Computed values

cubic sodium bismuthide [No. 225], substitutional Sb impurity at the Bi site, 1 in 8 / PET-OMat-S+D3(BJ) (machine-learned potential) / ΔE_sub: -0.22 eV
Li2GaPTe [P4/mmm], Sn substituting for P, 1 in 5 / PW91 (remark: doubtful: it includes the strain energy of another functional's geometry) / ΔE_sub: 1.20 eV
Mn2AlB2 MAB phase [Cmmm], Mo substituting for Mn, 1 in 10 / DFT (PBE) (remark: doubtful: it includes the strain energy of another functional's geometry) / ΔE_sub: 0.46 eV
rock-salt lanthanum arsenide [No. 225], substitutional Sr impurity at the La site, 1 in 27 / DFT (PBEsol) (remark: doubtful) / ΔE_sub: 1.40 eV
hexagonal TaWS4 [No. 187], substitutional Sb impurity at the Ta site, 1 in 4 / DFT-LDA (remark: doubtful: it includes the strain energy of another functional's geometry) / ΔE_sub: 4.98 eV
monoclinic Cd3HgZn2S6 [No. 8], substitutional Mg impurity at the Cd site (site 2 of 3), 1 in 9 / SevenNet-0 (machine-learned potential) / ΔE_sub: -1.56 eV
trigonal Ge3Si3C2 [No. 156], substitutional Sb impurity at the Ge site (next to 1 Ge and 3 Si), 1 in 12 / vdW-DF-cx (remark: doubtful: it includes the strain energy of another functional's geometry) / ΔE_sub: 1.26 eV
rhombohedral IGZO [No. 160], substitutional Mg impurity at the Zn site, 1 in 7 / r2SCAN meta-GGA / ΔE_sub: -2.63 eV
trigonal Cd3Zn3S4Se2 [No. 156], substitutional Bi impurity at the Cd site (site 2 of 3), 1 in 9 / MACE-MPA-0 (machine-learned potential) / ΔE_sub: 1.46 eV
anatase hafnium oxide, substitutional Pd impurity at the Hf site, under -0.5% of biaxial strain in the (001) plane, 1 in 10 / DFT-LDA (remark: doubtful: it includes the strain energy of another functional's geometry) / ΔE_sub: 11.10 eV
cubic Pt3Hg [No. 221], substitutional Au impurity at the Hg site, 1 in 8 / r2SCAN meta-GGA (remark: doubtful) / ΔE_sub: 0.06 eV
HfZrGe2O8 [C2], Al substituting for Ge (site 1 of 2), 1 in 4 / PET-OMat-S (machine-learned potential) / ΔE_sub: -1.45 eV
tetragonal HfZrN2 [No. 123], substitutional F impurity at the N site (next to 2 Hf and 4 Zr), under +1% of biaxial strain in the (001) plane, 1 in 16 / SevenNet-l3i5 (machine-learned potential) / ΔE_sub: -0.12 eV
rhombohedral Hf2Zr2CN3 [No. 160], substitutional S impurity at the N site (next to 6 Zr), 1 in 12 / r2SCAN+rVV10 (remark: doubtful: it includes the strain energy of another functional's geometry) / ΔE_sub: 1.84 eV
tetragonal CsMn2P2 [No. 139], substitutional As impurity at the P site, 1 in 10 / SevenNet-l3i5 (machine-learned potential) / ΔE_sub: 0.39 eV
trigonal Ga2AlP2As [No. 156], substitutional Mg impurity at the Al site, 1 in 4 / LAK (remark: doubtful: it includes the strain energy of another functional's geometry) / ΔE_sub: 1.20 eV
Ru [Fm-3m], Ir substituting for Ru, 1 in 27 / DFT (PBEsol) / ΔE_sub: -0.31 eV
hexagonal SiGe [No. 187], substitutional In impurity at the Si site, 1 in 18 / RPBE (remark: doubtful: it includes the strain energy of another functional's geometry) / ΔE_sub: 0.95 eV
tetragonal YInGa2N4 [No. 82], substitutional Pb impurity at the Y site, 1 in 4 / SevenNet-l3i5+D3(BJ) (machine-learned potential) / ΔE_sub: 4.68 eV
trigonal SnSi4C5 [No. 156], substitutional N impurity at the C site (site 3 of 5), 1 in 20 / DFT (PBEsol) (remark: doubtful) / ΔE_sub: -0.57 eV
lautite (CuAsS) [No. 62], substitutional Ge impurity at the As site, 1 in 8 / PET-MAD-S 1.6 (machine-learned potential) / ΔE_sub: -0.17 eV
triclinic Ga2AlSb3 [No. 1], substitutional Zn impurity at the Ga site (site 2 of 4), 1 in 8 / SevenNet-l3i5 (machine-learned potential) / ΔE_sub: 0.02 eV
tetragonal GeSiS4 [No. 82], substitutional Cl impurity at the S site, 1 in 20 / DFT (PBEsol) / ΔE_sub: 0.39 eV
monoclinic Si2GeO6 [No. 5], substitutional B impurity at the Si site, 1 in 8 / r2SCAN meta-GGA (remark: doubtful: it includes the strain energy of another functional's geometry) / ΔE_sub: 4.59 eV